{"compound": "Mg4Zn4S5Te3", "space_group": "P3m1", "system": "Bi substituting for Te (site 3 of 3), 1 in 9", "method": "MACE-MPA-0+D3(BJ) (machine-learned potential)", "substitution energy [eV]": 1.8}
{"compound": "triclinic SiAsS", "space_group": "P1̄", "system": "sheet, N = 2 layers", "method": "HSE03", "theoretical smallest direct gap [eV]": 2.648}